Simulation summary

vdW-DF-cx run on antifluorite Na2O finished: enthalpy of formation = -1.25 eV per atom [measured: formation enthalpy -99.4 kcal/mol (anti-fluorite, 298 K)]